First-principles data

transition-state theory on rev-vdW-DF2//r2SCAN+rVV10 run on amorphous TiO2 with 4.1 OH per nm², MoCl5 adsorbed on a full inhibitor layer of butylphosphonic acid (bound by BuPO3H2 + OH* → PC4H10O3* + H2O; 3.4 per nm²), 1.46 nm² cell (remark: not checked against measurements; one patch of a glass that a learned potential made; with estimated vibrations) finished: molecular desorption activation energy from the local Arrhenius slope at 400 °C = 0.54 eV, 250 °C rate constant for desorption as the intact molecule, as log10(k/s⁻¹) = 11.3, 400 °C rate constant for desorption as the intact molecule, as log10(k/s⁻¹) = 12.5, 550 °C rate constant for desorption as the intact molecule, as log10(k/s⁻¹) = 13.2
transition-state theory on r2SCAN+rVV10 run on bare Ru(0001), (cyclopentadienyl)tris(dimethylamido)hafnium adsorbed on a full inhibitor layer of C6H6 (bound by C6H6 → C6H6*; 2.5 per nm²), 1.57 nm² cell (remark: not checked against measurements; with estimated vibrations) finished: molecular desorption activation energy from the local Arrhenius slope at 250 °C = 0.71 eV, log10(A_des / s⁻¹) for molecular desorption at 250 °C = 19.1, 150 °C rate constant for desorption as the intact molecule, as log10(k/s⁻¹) = 10.6, 250 °C rate constant for desorption as the intact molecule, as log10(k/s⁻¹) = 12.2
transition-state theory on ωB97M-V//r2SCAN+rVV10 run on methylated amorphous SiO2 with 2.8 Si-CH3/nm² and 1.4 OH/nm² (model of SiOCH), (dimethylamino)dimethyl(3,3,3-trifluoropropyl)silane adsorbed, 1.45 nm² cell (remark: not checked against measurements; one patch of a glass that a learned potential made; the slab may have a lower form) finished: molecular desorption activation energy from the local Arrhenius slope at 250 °C = 0.82 eV, 150 °C rate constant for desorption as the intact molecule, as log10(k/s⁻¹) = 9.1, 250 °C rate constant for desorption as the intact molecule, as log10(k/s⁻¹) = 11.0, 350 °C rate constant for desorption as the intact molecule, as log10(k/s⁻¹) = 12.2, 450 °C rate constant for desorption as the intact molecule, as log10(k/s⁻¹) = 13.1
transition-state theory on r2SCAN+rVV10 run on bare W(110), MoCl5 adsorbed on a full inhibitor layer of methanethiol (bound by MeSH → CH3S* + ½ H2; 8.1 per nm²), less one molecule per cell,, 1.48 nm² cell (remark: not checked against measurements; each molecule is taken to wait as the bound ion; the adsorbed precursor is ionized, so this holds only at about one per cell; the reference layer relaxed to a lower form; with estimated vibrations) finished: molecular desorption activation energy from the local Arrhenius slope at 400 °C = 2.51 eV, log10(A_des / s⁻¹) for molecular desorption at 400 °C = 16.8, 250 °C rate constant for desorption as the intact molecule, as log10(k/s⁻¹) = -7.4, 400 °C rate constant for desorption as the intact molecule, as log10(k/s⁻¹) = -2.0, 550 °C rate constant for desorption as the intact molecule, as log10(k/s⁻¹) = 1.4
transition-state theory on ωB97M-V//r2SCAN+rVV10 run on amorphous Al2O3 with 7.2 OH per nm², isopropoxodimethylaluminium adsorbed on a full inhibitor layer of bis(dimethylamino)dimethylsilane (bound by SiMe2(NMe2)2 + H* → SiC4H12N* + C2H7N; 1.8 per nm²), 1.11 nm² cell (remark: not checked against measurements; one patch of a glass that a learned potential made; the slab has a lower form; with estimated vibrations) finished: molecular desorption activation energy from the local Arrhenius slope at 250 °C = 1.95 eV, 150 °C rate constant for desorption as the intact molecule, as log10(k/s⁻¹) = -1.8, 250 °C rate constant for desorption as the intact molecule, as log10(k/s⁻¹) = 2.6, 350 °C rate constant for desorption as the intact molecule, as log10(k/s⁻¹) = 5.6
transition-state theory on ωB97M-V//r2SCAN+rVV10 run on hydroxylated m-ZrO2(-111) with 4.5 bridging OH/nm², HfCl4 adsorbed on a full inhibitor layer of (dimethylamino)trimethylsilane (bound by SiMe3(NMe2) + H* → SiC3H9* + C2H7N; 3.0 per nm²), less one molecule per cell,, 1.33 nm² cell (remark: not checked against measurements; with estimated vibrations) finished: molecular desorption activation energy from the local Arrhenius slope at 250 °C = 2.49 eV, 150 °C rate constant for desorption as the intact molecule, as log10(k/s⁻¹) = -12.4, 250 °C rate constant for desorption as the intact molecule, as log10(k/s⁻¹) = -6.7, 350 °C rate constant for desorption as the intact molecule, as log10(k/s⁻¹) = -2.8
transition-state theory on r2SCAN+rVV10 run on amorphous HfO2 surface with an OH density of 6.7 nm⁻², tetrakis(ethylmethylamido)hafnium adsorbed on a full inhibitor layer of bis(dimethylamino)dimethylsilane (bound by SiMe2(NMe2)2 + H* → SiC4H12N* + C2H7N; 1.7 per nm²), less one molecule per cell,, 1.19 nm² cell (remark: not checked against measurements; crowded by its periodic images; one patch of a glass that a learned potential made; with estimated vibrations) finished: molecular desorption activation energy from the local Arrhenius slope at 250 °C = 1.39 eV, log10(A_des / s⁻¹) for molecular desorption at 250 °C = 20.4, 150 °C rate constant for desorption as the intact molecule, as log10(k/s⁻¹) = 3.8, 250 °C rate constant for desorption as the intact molecule, as log10(k/s⁻¹) = 7.0, 350 °C rate constant for desorption as the intact molecule, as log10(k/s⁻¹) = 9.2
transition-state theory on r2SCAN+rVV10 run on amorphous Si3N4 surface with 4.3 NH2 nm⁻² and 4.3 NH nm⁻², (ethylcyclopentadienyl)(pyrrolyl)ruthenium adsorbed, 1.16 nm² cell (remark: not checked against measurements; one patch of a glass that a learned potential made; the slab has a lower form) finished: molecular desorption activation energy from the local Arrhenius slope at 250 °C = 0.82 eV, log10(A_des / s⁻¹) for molecular desorption at 250 °C = 17.9, 150 °C rate constant for desorption as the intact molecule, as log10(k/s⁻¹) = 8.1, 250 °C rate constant for desorption as the intact molecule, as log10(k/s⁻¹) = 10.0, 350 °C rate constant for desorption as the intact molecule, as log10(k/s⁻¹) = 11.3, 450 °C rate constant for desorption as the intact molecule, as log10(k/s⁻¹) = 12.1
transition-state theory on optB88-vdW//r2SCAN+rVV10 run on amorphous Ta2O5 surface with an OH density of 4.7 nm⁻², tricarbonyl(trimethylenemethane)ruthenium adsorbed on a full inhibitor layer of aniline (bound by aniline + OH* → C6H6N* + H2O; 3.9 per nm²), less one molecule per cell,, 1.27 nm² cell (remark: not checked against measurements; one patch of a glass that a learned potential made; the slab has a lower form; with estimated vibrations) finished: molecular desorption activation energy from the local Arrhenius slope at 250 °C = 0.66 eV, 150 °C rate constant for desorption as the intact molecule, as log10(k/s⁻¹) = 9.7, 250 °C rate constant for desorption as the intact molecule, as log10(k/s⁻¹) = 11.2, 350 °C rate constant for desorption as the intact molecule, as log10(k/s⁻¹) = 12.2
transition-state theory on r2SCAN+rVV10 run on pristine Mo(110), pyrrole adsorbed, 1.12 nm² cell finished: molecular desorption activation energy from the local Arrhenius slope at 250 °C = 2.49 eV, log10(A_des / s⁻¹) for molecular desorption at 250 °C = 18.5, 150 °C rate constant for desorption as the intact molecule, as log10(k/s⁻¹) = -11.2, 250 °C rate constant for desorption as the intact molecule, as log10(k/s⁻¹) = -5.5, 350 °C rate constant for desorption as the intact molecule, as log10(k/s⁻¹) = -1.7, 450 °C rate constant for desorption as the intact molecule, as log10(k/s⁻¹) = 1.1
transition-state theory on r2SCAN+rVV10 run on pristine Co(0001), H2O adsorbed on a full inhibitor layer of bis(dimethylamino)dimethylsilane (bound by SiMe2(NMe2)2 → SiC6H17N2* + ½ H2; 0.7 per nm²), 1.47 nm² cell (remark: this method missed its lab check on layers' densities and losses) finished: molecular desorption activation energy from the local Arrhenius slope at 250 °C = 0.38 eV, log10(A_des / s⁻¹) for molecular desorption at 250 °C = 15.0, 150 °C rate constant for desorption as the intact molecule, as log10(k/s⁻¹) = 10.4, 250 °C rate constant for desorption as the intact molecule, as log10(k/s⁻¹) = 11.3, 350 °C rate constant for desorption as the intact molecule, as log10(k/s⁻¹) = 11.9, 450 °C rate constant for desorption as the intact molecule, as log10(k/s⁻¹) = 12.3
transition-state theory on optB88-vdW//r2SCAN+rVV10 run on wurtzite-phase ZnO(0001) hydroxylated to a coverage of 5.6 bridge-bonded OH per nm², MoO2Cl2 adsorbed, 1.08 nm² cell (remark: not checked against measurements; includes a rearrangement of the surface; the polar slab has an unscreened field) finished: molecular desorption activation energy from the local Arrhenius slope at 250 °C = 3.21 eV, 150 °C rate constant for desorption as the intact molecule, as log10(k/s⁻¹) = -20.0, 250 °C rate constant for desorption as the intact molecule, as log10(k/s⁻¹) = -12.7, 350 °C rate constant for desorption as the intact molecule, as log10(k/s⁻¹) = -7.7, 450 °C rate constant for desorption as the intact molecule, as log10(k/s⁻¹) = -4.2
transition-state theory on rev-vdW-DF2//r2SCAN+rVV10 run on pristine Cu(111), HfI4 adsorbed on a full inhibitor layer of 3-hexyne (bound by hexyne → C6H9* + ½ H2; 2.7 per nm²), 1.48 nm² cell (remark: not checked against measurements; the inhibitors move aside, over an unknown barrier; with estimated vibrations) finished: molecular desorption activation energy from the local Arrhenius slope at 250 °C = 0.98 eV, 150 °C rate constant for desorption as the intact molecule, as log10(k/s⁻¹) = 6.5, 250 °C rate constant for desorption as the intact molecule, as log10(k/s⁻¹) = 8.7, 350 °C rate constant for desorption as the intact molecule, as log10(k/s⁻¹) = 10.2
transition-state theory on r2SCAN+rVV10 run on clean TiN(100), ZrCl4 adsorbed, 1.16 nm² cell (remark: not checked against measurements) finished: molecular desorption activation energy from the local Arrhenius slope at 250 °C = 3.75 eV, log10(A_des / s⁻¹) for molecular desorption at 250 °C = 18.5, 150 °C rate constant for desorption as the intact molecule, as log10(k/s⁻¹) = -26.2, 250 °C rate constant for desorption as the intact molecule, as log10(k/s⁻¹) = -17.6, 350 °C rate constant for desorption as the intact molecule, as log10(k/s⁻¹) = -11.9, 450 °C rate constant for desorption as the intact molecule, as log10(k/s⁻¹) = -7.7
transition-state theory on rev-vdW-DF2//r2SCAN+rVV10 run on bare C54 TiSi2(001) surface, tetrakis(dimethylamido)hafnium adsorbed on a full inhibitor layer of trimethoxy(propyl)silane (bound by Si(nPr)(OMe)3 → SiC5H13O2* + CH3O*; 1.3 per nm²), less one molecule per cell,, 1.57 nm² cell (remark: not checked against measurements; the slab has a lower form; with estimated vibrations) finished: molecular desorption activation energy from the local Arrhenius slope at 250 °C = 3.13 eV, 150 °C rate constant for desorption as the intact molecule, as log10(k/s⁻¹) = -13.2, 250 °C rate constant for desorption as the intact molecule, as log10(k/s⁻¹) = -6.1, 350 °C rate constant for desorption as the intact molecule, as log10(k/s⁻¹) = -1.2
transition-state theory on ωB97M-V//r2SCAN+rVV10 run on AlN(0001) with 75% of the surface Al atoms bearing NH2 and 25% bearing NH3, Hf(NO3)4 adsorbed, 1.00 nm² cell (remark: not checked against measurements; the adsorbed molecule has a nearly broken bond; the polar slab has an unscreened field) finished: molecular desorption activation energy from the local Arrhenius slope at 250 °C = 0.87 eV, 150 °C rate constant for desorption as the intact molecule, as log10(k/s⁻¹) = 9.4, 250 °C rate constant for desorption as the intact molecule, as log10(k/s⁻¹) = 11.4, 350 °C rate constant for desorption as the intact molecule, as log10(k/s⁻¹) = 12.8